Simulation summary

boron nitride (BN) (No. 216), +3% shear strain between [110] and [001]
functional: HSE06+BSE
refractive index at 589 nm with excitons: 2.244
experiment: unstrained BN (cubic, F-43m): refractive index = 2.12